compound; symmetry; functional; result
Cs₂LiBi intermetallic; Cmcm; LC-ωPBE; "theoretical maximum bandgap in the neighbourhood of the Fermi energy 5.230 eV; theoretical E_gap (HOMO-LUMO) 5.230 eV"
Sc2Ni2O7; Fd-3m; DFT-PBEsol; a-axis length 9.424 Å